melt-quenched amorphous Ge$_{0.05}$As$_{0.45}$Te$_{0.5}$ was studied in r2SCAN with HSE06's shift (remark: a learned potential made the glass; this method failed a lab check: Tauc gap, between like materials), where its theoretical E$_{Tauc}$ equals 0.742 eV.
Within r2SCAN with HSE06's shift, melt-quenched amorphous Si$_{0.94}$Al$_{0.06}$O$_{1.97}$ (remark: a learned potential made the glass) is found to have a theoretical E$_{Tauc}$ of 7.57 eV and a n at 633 nm of 1.469.
melt-quenched amorphous Hf$_{0.79}$Zr$_{0.21}$O$_x$ was studied in r2SCAN with HSE06's shift (remark: a learned potential made the glass), where its theoretical E$_{Tauc}$ equals 5.30 eV and its n at 633 nm equals 2.108.
melt-quenched amorphous As$_{0.13}$Sb$_{0.34}$Se$_{0.53}$ was studied in r2SCAN with HSE06's shift (remark: a learned potential made the glass; this method failed a lab check: Tauc gap, between like materials), where its theoretical E$_{Tauc}$ equals 1.25 eV.
Within r2SCAN with HSE06's shift, amorphous Ge29Te37Se28S6 (remark: a learned potential made the glass; this method failed a lab check: Tauc gap, between like materials) is found to have a theoretical E$_{Tauc}$ of 0.934 eV.
melt-quenched amorphous HfSiO$_x$N$_y$ (Hf:Si = 50:50, O:N = 50:50) was studied in r2SCAN with HSE06's shift (remark: a learned potential made the glass), where its theoretical E$_{Tauc}$ equals 3.75 eV and its n at 633 nm equals 2.153.
Within r2SCAN with HSE06's shift, melt-quenched amorphous Ge$_{0.29}$Sb$_{0.11}$S$_{0.6}$ (remark: a learned potential made the glass; this method failed a lab check: Tauc gap, between like materials) is found to have a theoretical E$_{Tauc}$ of 1.89 eV.
Within r2SCAN with HSE06's shift, amorphous Zr64Si20Hf16 oxide (remark: a learned potential made the glass) is found to have a theoretical E$_{Tauc}$ of 5.32 eV and a n at 633 nm of 2.037.
Within r2SCAN with HSE06's shift, melt-quenched amorphous Sn$_{0.46}$In$_{0.24}$Ge$_{0.22}$Al$_{0.08}$O$_{1.84}$ (remark: a learned potential made the glass) is found to have a theoretical E$_{Tauc}$ of 2.60 eV and a n at 633 nm of 1.977.
melt-quenched amorphous La$_{0.5}$Te$_{0.5}$O$_{1.75}$ was studied in r2SCAN with HSE06's shift (remark: a learned potential made the glass), where its theoretical E$_{Tauc}$ equals 3.78 eV and its n at 633 nm equals 2.029.
melt-quenched amorphous SiAlHfO$_x$N$_y$ (Si:Al:Hf = 40:31:29, O:N = 90:10) was studied in r2SCAN with HSE06's shift (remark: a learned potential made the glass), where its theoretical E$_{Tauc}$ equals 4.91 eV and its n at 633 nm equals 1.784.
melt-quenched amorphous Y$_{0.52}$Hf$_{0.27}$La$_{0.16}$Ta$_{0.05}$O$_{1.685}$ was studied in r2SCAN with HSE06's shift (remark: a learned potential made the glass), where its theoretical E$_{Tauc}$ equals 5.31 eV and its n at 633 nm equals 2.036.